Simulation summary

When the aqueous cleavage of the Si-N bond of Si(OH)F2-NHSiH3 (a cluster model of silicon nitride) by HO2⁻ (keeping its O-O bond) (3 further explicit waters, etchant at 1 mol/L, associative path) is calculated with DLPNO-CCSD(T)/CBS//B3LYP-D4 plus ωB97M-V/SMD solvation (remark: this method missed its lab check; the change with temperature is unreliable; a deeper minimum may come first, from which it would be higher; ωB97M-V's Si-N barriers are far below those from measured etch rates), the log10 of the per-bond transition state theory rate in s⁻¹ at 80 °C in 1 M etchant is 5.6. When the aqueous cleavage of the Si-H bond of Si-H on the dimer of a nine-atom cage cut from Si(100) and capped with H (a cluster model of silicon) by F⁻ with NH4⁺ (3 further explicit waters, etchant at 1 mol/L, its parts already together, associative path) is calculated with ωB97M-V/C-PCM//B3LYP-D4 (remark: this method missed its lab check; the change with temperature is unreliable), the lg(k/s⁻¹) per bond from Eyring theory at 80 °C and c(preassociated etchant) = 1 mol/L is -6.5. We ran r²SCAN-D4/SMD//B3LYP-D4 on the GeH(GeH₃)₂-GeH₃ + H₂O₂ reaction in water (Ge–Ge bond oxidation, Ge cluster model) (3 additional explicit water molecules, 1 M etchant, single-step oxidation) (remark: this method missed its lab check; the change with temperature is unreliable; another saddle is lower in this method; ωB97M-V's barriers for Ge and SiGe are far above those from measured etch rates) and found that its log10 of the per-bond transition state theory rate in s⁻¹ at 80 °C in 1 M etchant is -9.3. We ran r²SCAN-D4/SMD//B3LYP-D4 on OH⁻ attack on an In(OH)₂(H₂O)-AsH₂ cluster representing InAs with In–As bond rupture in aqueous medium (explicit solvation by 2 extra waters, 1 molar etchant, hydrolytic mechanism) (remark: this method missed its lab check; the change with temperature is unreliable; the metal has fewer neighbors than in many solids, so may react far more easily than its film; the metal may hold too few waters; ωB97M-V's barriers on metals are below measured ones) and found that its log10 of the per-bond transition state theory rate in s⁻¹ at 80 °C in 1 M etchant is -2.8.